According to LAK on r2SCAN geometries, an In atom (bonded to 6 O at 2.07 to 2.48 Å) in a-InGaZnO (In:Ga:Zn = 2:1:3) (defect-free, quenched sample 5) (remark: such values missed their lab check, which had only other elements; a learned potential made the glass) has a quadrupole coupling C_Q of ¹¹⁵In of 180 MHz. At the LAK on r2SCAN geometries level, an In atom (bonded to 5 O; 3.85 Å from the defect) at an O vacancy holding one H (charge -1; as H on metal; the missing O was bonded to 4 In; nearest metals In at 1.7 Å, In at 2.3 Å, In at 2.4 Å, In at 2.7 Å and In at 3.2 Å) in amorphous In-Ga oxide (In:Ga = 3:1) (remark: such values missed their lab check, which had only other elements; a learned potential made the glass; it may ionize in a larger cell; metals trap two of the electrons, and in HSE06 such forms are almost never as stable as charge +1) shows a quadrupole coupling C_Q of ¹¹⁵In of 342 MHz.